Computed values

crystal; space group; case; theory; remark; result
low-k OSG Si-O scission by HF with HCl (aqueous, cluster model Si(CH3)2(OH)-OSi(OH)3); -; 3 further explicit waters, etchant at 1 mol/L, its parts already together, associative path; PBE0-D3(BJ)/SMD//B3LYP-D4; this method missed its lab check; "ΔG of the reactant complex vs. separated reactants (25 °C) -4.2 kJ mol⁻¹; Gibbs activation energy ΔG‡ of TS1 measured from the separate reactants (2 H transfers with formation of the Si-F bond, 25 °C) 44.3 kJ mol⁻¹; Gibbs energy of the addition intermediate at 25 °C measured from the isolated reactants 43.9 kJ mol⁻¹; Gibbs energy change from the separated reactants to transition state 2 (Si–O bond scission accompanied by 2 hydrogen transfers) at 25 °C 57.4 kJ mol⁻¹; Gibbs free energy of the product complex relative to the separated reactants at 25 °C -11.1 kJ mol⁻¹"
reaction CH3C(O)CHC(CH2)O* → CH3C(O)CHCCH2* + O* on Si-terminated IrSi(011) (axes b < a < c) precovered with 2.5 OH per nm²; -; 1.57 nm² cell; r²SCAN+rVV10//rev-vdW-DF2; the same calculation in rev-vdW-DF2 missed its lab check on clean surfaces' barriers; "ETS − EIS, with the adsorbed reactant as initial state 1.42 eV; activation energy of the reverse reaction from the separately adsorbed products 0.80 eV; coverage-induced shift of the transition-state energy from its clean-surface value, both relative to the gas phase -0.05 eV"
second transition state in the aqueous cleavage of the Si-Si bond of Si(OH)3-Si(SiH3)2GeH3 (a cluster model of SiGe) by OH⁻; -; "3 further explicit waters, etchant at 1 mol/L, associative path; at this point: Si-Si breaks"; ωB97M-V/SMD//B3LYP-D4; -; "Si(central)–Si(leaving) Wiberg index 0.34; partial charge on the central Si from IAO population analysis 1.80 e; IAO-derived partial atomic charge on the Si being displaced -0.40 e"
α-Al2O3; R-3c; Na_Al, net spin 2 μB at charge +2 and 3 μB at charge +1, in a metastable form at charge +1; HSE06; "the spin is unsure; a lower electronic state was found; such values missed their lab check"; "Franck–Condon energy EFC in final charge state +2, from the ground-state geometry of initial charge state +1 1.06 eV; Huang-Rhys parameter for charge state +2, from the relaxed geometry of charge state +1 12; effective mode energy in charge state +2, one-dimensional +2/+1 configuration coordinate 81 meV; Franck–Condon energy EFC in final charge state +1, from the ground-state geometry of initial charge state +2 4.94 eV; Huang-Rhys parameter for charge state +1, from the relaxed geometry of charge state +2 86; effective mode energy in charge state +1, one-dimensional +2/+1 configuration coordinate 55 meV"
amorphous In-Ga-Zn oxide (In:Ga:Zn = 3:1:1); -; "Ga atom (bonded to 4 O; to 5 O without the defect; 3.91 Å from the defect) at an O vacancy (charge 0; the missing O was bonded to 2 In and 2 Zn; nearest metals In at 1.6 Å, In at 1.8 Å, Zn at 2.3 Å, Zn at 2.5 Å and Zn at 3.2 Å)"; LAK on r²SCAN geometries; "such values missed their lab check; a learned potential made the glass; includes a lasting rearrangement of the glass"; ⁷¹Ga quadrupolar coupling constant C_Q -27.2 MHz
α-cristobalite SiO2(101) surface with 4.9 single silanol groups per nm²; -; band of the Se-H stretch of SeH bonded to Hf (one mode per cell) at the reacting site after the step O-HfCl3* + H2Se → O-HfCl2(SeH)* + HCl (earlier: HfCl4 binds at O-H and loses Cl as HCl), 1.6 nm² cell; PBEsol; "not checked against measurements; the product may have lower forms"; infrared intensity I⊥ (per cell, field perpendicular to the surface plane) 2.3 km/mol
otherwise hydrogen-terminated Si(001)-2×1 surface; -; "reaction Ga(CH3)2* + H* → GaCH3* + CH4(g) (elimination from an adsorbed fragment; the group's CH3 leaves with the other site's H, and its Ga atom bonds to that site) at the two atoms of one dimer (Si-Ga(CH3)2 and Si-H), 2.36 nm² cell"; transition-state theory on RPBE//r²SCAN+rVV10; not checked against measurements; "barrier-crossing rate constant at 400 °C expressed as log10(k/s⁻¹) -1.9; barrier-crossing rate constant at 600 °C expressed as log10(k/s⁻¹) 1.4; barrier-crossing rate constant at 800 °C expressed as log10(k/s⁻¹) 3.5; barrier-crossing rate constant at 1000 °C expressed as log10(k/s⁻¹) 5.0"
clean In0.5Ga0.5As(110); -; "etch step (*AsH)(*Br)2GaBr → the surface without it + GaBr3(g) (GaBr3 leaving; once the site has reacted with 3 HBr), 1.46 nm² cell"; r²SCAN+rVV10; the alloy is an ordered stand-in; zero-point correction to the reaction energy to the separated products -0.03 eV
beta-Ga2O3; C2/m; Li on Ga's site next to a vacancy of O, on the O site with 3 Ga neighbours at a mean 1.91 Å and the Ga site with 6 O neighbours at a mean 2.00 Å, net spin 1 μB at charge -1 and 0 μB at charge -2, in a metastable form at charge -2; HISS; "one charge is never the lowest (negative U); the host also self-traps holes; such values missed their lab check"; photon energy of vertical emission on hole capture at charge -2, if radiative 2.09 eV
Rh(111) (clean surface); -; ordered monolayer of C6H6O (R-OH → RO* + ½ H2, R = phenyl), 4.02 molecules per nm², 2 per cell; optB88-vdW on rev-vdW-DF2 geometries; "not checked against measurements; a ring has leant over, and binds through its carbons"; per-molecule reaction energy ΔEr (from the uncoated surface and gaseous reactant, ΔEr < 0 favorable) -1.22 eV
rutile GeO2; P42/mnm; Al on Ge's site next to Ga on Ge's site, charge -1, spin 1/2, about Cs symmetry, nucleus: Ge with 6 O at 1.83 to 1.95 Å, 1.95 Å from the atom with the most spin; DD-PBE0 on HSE06 geometries; the isotropic part lacks core polarization; "isotropic ⁷³Ge hyperfine constant 8.37 MHz; ⁷³Ge anisotropic hf coupling A_aniso (A∥ = A_iso + 2A_aniso) 0.30 MHz"
bare, unpassivated (001) surface of the C54 polymorph of TiSi2; -; "N atom (bonded to 2 C and Zr, and to Ti of the surface; one of 3 alike) of intact adsorbed ZrCp(NMe2)3, coverage 0.64 per nm²"; r²SCAN ΔSCF on r²SCAN+rVV10 geometries; "not checked against measurements; the thin slab distorts; the surface is metastable, as it has a lower form; at best metastable, as a reacted form is lower"; "core-level N 1s binding-energy shift (relative to N bonded to 2 C and Zr in gaseous ZrCp(NMe2)3, a mean over 3 such atoms, after adding the adsorbate-free surface's work function) -0.23 eV; initial-state part of the N 1s shift (relative to N bonded to 2 C and Zr in gaseous ZrCp(NMe2)3, a mean over 3 such atoms, after adding the adsorbate-free surface's work function) 1.75 eV; final-state (screening) part of the N 1s shift (relative to N bonded to 2 C and Zr in gaseous ZrCp(NMe2)3, a mean over 3 such atoms, after adding the adsorbate-free surface's work function) -1.98 eV"
Sb2Te3; -; Te PKA, tetradymite structure, bonded to 6 Sb, 140-atom cell at 0 K, at r2SCAN+rVV10's lattice, kicked about 3° off the line of one of its bonds, towards that neighbour, 3° from pointing at a bonded neighbour, 132° from the c axis, on a line that passes 0.2 Å from the Sb atom 3.2 Å ahead; r²SCAN molecular dynamics; "not checked against measurements; an atom ends near the limit at which its site counts as vacant"; TDE for Frenkel pair production (PKA or any other atom) 8.69 eV
a-InGaZnO (In:Ga:Zn = 1:2:1); -; "O atom (bonded to 2 In and 2 Ga; 3.48 Å from the defect) at interstitial H (charge -1; as a hydroxyl; nearest metals Ga at 2.5 Å, Ga at 2.5 Å, Ga at 2.8 Å, In at 2.8 Å and In at 3.0 Å)"; HSE06 on r²SCAN geometries; "such values missed their lab check; a learned potential made the glass; it may ionize in a larger cell; metals trap two of the electrons, and in HSE06 such forms are almost never as stable as charge +1; includes a lasting rearrangement of the glass"; ¹⁷O NMR quadrupolar coupling parameter C_Q 1.15 MHz
aqueous cleavage of the Si-N bond of the silicon oxynitride cluster model Si(OSiH3)2(NH2)-NHSiH3 by HF with H3PO4; -; 3 further explicit waters, etchant at 1 mol/L, its parts already together, associative path; PBE0-D3(BJ)/SMD//B3LYP-D4; "this method missed its lab check; probably overstates the barrier, as another protonated group would leave first; ωB97M-V's Si-N barriers are far below those from measured etch rates"; "overall free-energy barrier ΔG‡ (25 °C, largest climb from the reactants or any earlier minimum) 71.1 kJ mol⁻¹; base-10 logarithm of the per-bond Eyring rate in s⁻¹ at 25 °C and a pre-associated etchant concentration of 1 mol L⁻¹ 0.3"
near-interface V_O at the 4H-SiC(1-100)/SiO2 interface; -; 5.5 Å into the amorphous SiO2 from interface 1, at a site bonded to 2 Si, Fermi level at the VBM of 4H-SiC, against O2 molecules; HSE06; "one site in one model; not checked against measurements"; "defect formation energy in charge state +2 4.99 eV; defect formation energy in charge state +1 5.83 eV; defect formation energy in charge state 0 6.07 eV"